Computed values

crystal; space group; system; functional; remark; result
Pd2Si; P-62m; Cu migration by the vacancy mechanism, on Pd's site, paired with a vacancy of Pd; r2SCAN; "not checked against measurements; activation energies built on it missed their lab check"; "migration barrier (along [001]) 0.90 eV; upper bound on the migration barrier (in all three dimensions) 0.94 eV; top of the highest hop in which the guest moves (above the lowest guest-vacancy pair) 0.85 eV"
diffusion of the pair of substitutional Mn and a vacancy on Ru sites in bulk CsCl-type RuAl; -; -; PBEsol; not checked against measurements; migration barrier 2.42 eV
diffusion of the N self-interstitial along the (0001) twin boundary in WC-type TaN; -; -; r2SCAN; not checked against measurements; "migration barrier (along [11-20]) 2.21 eV; migration barrier (along [-1100]) 2.21 eV; migration barrier in the easiest direction minus the bulk's -0.49 eV; migration barrier in the easiest direction minus the bulk's, plus the segregation energy -0.35 eV"
cubic zirconium nitride; -; migration of the Cu_Zr–V_Zr pair, path: the lowest for long-range travel; RPBE; not checked against measurements; "migration barrier 2.92 eV; migration volume (positive if pressure raises the barrier) 2.7 Å³; slope of the migration barrier with tensile biaxial strain in the (001) plane (minimum over orientations) -96 meV/%; slope of the migration barrier with tensile biaxial strain in the (001) plane (maximum over orientations) -40 meV/%; slope of the migration barrier with tensile strain under uniaxial stress along [100] (minimum over orientations) -43 meV/%; slope of the migration barrier with tensile strain under uniaxial stress along [100] (maximum over orientations) 3 meV/%"
iridium monosilicide; #62; platinum diffusing interstitially, lattice parameters b < a < c; PBEsol on r2SCAN geometries; not checked against measurements; "migration barrier (along [010]) 1.48 eV; migration barrier (in all three dimensions) 2.43 eV; solution energy at the highest saddle (against bulk Pt) 3.32 eV; energy of the true interstitial above the lowest form, where it takes a host atom's site 0.46 eV; migration barrier as a true interstitial, never resting on a host atom's site 1.50 eV"
molybdenum phosphide; #187; titanium diffusion via vacancies, replacing molybdenum, with a molybdenum-site vacancy as its partner; r2SCAN; "not checked against measurements; a structure wasn't relaxed in its final electronic state; a saddle isn't fully relaxed; activation energies built on it missed their lab check"; "migration barrier (within the (001) plane) 3.98 eV; upper bound on the migration barrier (in all three dimensions) 5.33 eV; top of the highest hop in which the guest moves (above the lowest guest-vacancy pair) 2.83 eV"
cubic Sc2O3; Ia-3; Au migration by the interstitial mechanism, path: the lowest for long-range travel, charge +1; HSE06; not checked against measurements; migration barrier 1.18 eV
niobium disilicide; #180; manganese diffusing interstitially; optB86b-vdW on r2SCAN geometries; not checked against measurements; "migration barrier (along [001]) 1.91 eV; migration barrier (in all three dimensions) 2.31 eV; solution energy at the highest saddle (against bulk Mn) 3.66 eV"
zinc-blende gallium phosphide; #216; tin diffusing interstitially, path: the lowest for long-range travel, charge +2; HSE06; not checked against measurements; migration barrier 1.35 eV
AlSc; #221; beryllium diffusion via vacancies, replacing aluminum, with an aluminum-site vacancy as its partner; optB86b-vdW on r2SCAN geometries; "not checked against measurements; the whole cell distorts, so it may depend on the cell's size; an upper bound; activation energies built on it missed their lab check"; "migration barrier (in all three dimensions) 2.50 eV; top of the highest hop in which the guest moves (above the lowest guest-vacancy pair) 2.37 eV"
RhAl; Pm-3m; Ge migration by the vacancy mechanism, on Rh's site, paired with a vacancy of Rh; PBEsol on r2SCAN geometries; "not checked against measurements; an upper bound; activation energies built on it missed their lab check"; "migration barrier (in all three dimensions) 3.37 eV; top of the highest hop in which the guest moves (above the lowest guest-vacancy pair) 1.00 eV"
diffusion of the pair of substitutional Cl and a vacancy on Ni sites along the Σ5 (210)[001] symmetric tilt grain boundary in CsCl-type NiAl; -; -; PBEsol; "not checked against measurements; a lower path may exist"; "migration barrier (along [001]) 1.51 eV; migration barrier (along [1-20]) 2.72 eV; migration barrier in the easiest direction minus the bulk's -1.28 eV; migration barrier in the easiest direction minus the bulk's, plus the segregation energy -2.93 eV"
nickel monosilicide; #62; cadmium diffusion via vacancies, Si sublattice, paired with V_Si, lattice parameters b < a < c; r2SCAN; "not checked against measurements; an upper bound; activation energies built on it missed their lab check"; "migration barrier (along [010]) 1.50 eV; upper bound on the migration barrier (in all three dimensions) 1.77 eV; top of the highest hop in which the guest moves (above the lowest guest-vacancy pair) 0.33 eV"
zirconium carbide; #225; titanium diffusion via vacancies, replacing zirconium, with a zirconium-site vacancy as its partner; r2SCAN; "not checked against measurements; a lower path may be missing; activation energies built on it missed their lab check"; "migration barrier (in all three dimensions) 5.37 eV; top of the highest hop in which the guest moves (above the lowest guest-vacancy pair) 5.16 eV"
alpha-quartz germanium dioxide; #152; calcium diffusing interstitially, path: the lowest for long-range travel along one line, charge +2; r2SCAN; not checked against measurements; "migration barrier 0.24 eV; migration volume (positive if pressure raises the barrier) 1.2 Å³; slope of the migration barrier with tensile biaxial strain in the (001) plane -11 meV/%; slope of the migration barrier with tensile strain under uniaxial stress along [100] (minimum over orientations) -67 meV/%; slope of the migration barrier with tensile strain under uniaxial stress along [100] (maximum over orientations) 30 meV/%"
cobalt disilicide; #225; zinc diffusing interstitially; optB86b-vdW on r2SCAN geometries; not checked against measurements; "migration barrier (in all three dimensions) 2.61 eV; solution energy at the highest saddle (against bulk Zn) 4.24 eV"
diffusion of the pair of substitutional Cu and a vacancy on Al sites along the Σ3 (112)[1-10] symmetric tilt grain boundary in L12 Al3Sc; -; -; r2SCAN; not checked against measurements; "migration barrier (along [1-10]) 1.15 eV; migration barrier (along [11-1]) 1.24 eV; migration barrier in the easiest direction minus the bulk's 0.00 eV; migration barrier in the easiest direction minus the bulk's, plus the segregation energy -0.47 eV"
hafnium carbide; #225; manganese diffusion via vacancies, replacing hafnium, with a hafnium-site vacancy as its partner; RPBE on r2SCAN geometries; "not checked against measurements; a lower path may be missing; activation energies built on it missed their lab check"; "migration barrier (in all three dimensions) 4.51 eV; top of the highest hop in which the guest moves (above the lowest guest-vacancy pair) 4.03 eV"
diffusion of the interstitial H along the Σ5 (310)[001] symmetric tilt grain boundary in θ-CuAl2; -; -; PBEsol; not checked against measurements; "migration barrier (along [001]) 0.03 eV; migration barrier (along [1-30]) 0.48 eV; migration barrier in the easiest direction minus the bulk's 0.02 eV; migration barrier in the easiest direction minus the bulk's, plus the segregation energy 0.02 eV"
AlOs; #221; indium diffusion via vacancies, replacing aluminum, with an aluminum-site vacancy as its partner; RPBE on r2SCAN geometries; "not checked against measurements; an upper bound; activation energies built on it missed their lab check"; "migration barrier (in all three dimensions) 3.94 eV; top of the highest hop in which the guest moves (above the lowest guest-vacancy pair) 3.38 eV"
Ti2AlC; P63/mmc; Hf migration by the vacancy mechanism, on Al's site, paired with a vacancy of Al; RPBE on r2SCAN geometries; "not checked against measurements; an upper bound; activation energies built on it missed their lab check"; "migration barrier (within the (001) plane) 0.96 eV; top of the highest hop in which the guest moves (above the lowest guest-vacancy pair) 0.74 eV"
diffusion of the pair of substitutional Mn and a vacancy on Ti sites along the (131) twin boundary in C54 TiSi2; -; with a the shortest axis and c the longest; r2SCAN; "not checked against measurements; a lower path may exist"; "migration barrier (along [10-1]) 3.96 eV; migration barrier (in the plane, perpendicular to [10-1]) 4.52 eV; migration barrier in the easiest direction minus the bulk's -0.07 eV; migration barrier in the easiest direction minus the bulk's, plus the segregation energy -1.35 eV"
Ni2Si; Pnma; Ta migration by the interstitial mechanism, axes b < a < c; RPBE on r2SCAN geometries; "not checked against measurements; the whole cell distorts, so it may depend on the cell's size"; "migration barrier (along [010]) 1.68 eV; migration barrier (in all three dimensions) 2.22 eV; solution energy at the highest saddle (against bulk Ta) 4.99 eV"
Ta5N6; #193; cobalt diffusing interstitially; RPBE on r2SCAN geometries; "not checked against measurements; a lower path may be missing; may be a little too low, as the path may rely on the cell's periodic images"; "migration barrier (within the (001) plane) 3.27 eV; upper bound on the migration barrier (in all three dimensions) 5.79 eV; solution energy at the highest saddle (against bulk Co) 6.15 eV"
Ta4N3; I4/mmm; Sn migration by the interstitial mechanism, vacancy-ordered rock-salt structure; optB86b-vdW on r2SCAN geometries; "not checked against measurements; a lower path may be missing"; "migration barrier (within the (001) plane) 3.83 eV; upper bound on the migration barrier (in all three dimensions) 5.48 eV; solution energy at the highest saddle (against bulk Sn) 12.05 eV"
dititanium nitride; #136; bismuth diffusion via vacancies, replacing titanium, with a titanium-site vacancy as its partner; optB86b-vdW on r2SCAN geometries; "not checked against measurements; activation energies built on it missed their lab check"; "migration barrier (along [001]) 2.91 eV; upper bound on the migration barrier (in all three dimensions) 3.44 eV; top of the highest hop in which the guest moves (above the lowest guest-vacancy pair) 2.91 eV"
Mo3Si; Pm-3n; W migration by the vacancy mechanism, on Mo's site, paired with a vacancy of Mo; optB86b-vdW on r2SCAN geometries; "not checked against measurements; an upper bound; activation energies built on it missed their lab check"; "migration barrier (along [100]) 3.08 eV; upper bound on the migration barrier (in all three dimensions) 3.25 eV; top of the highest hop in which the guest moves (above the lowest guest-vacancy pair) 1.45 eV"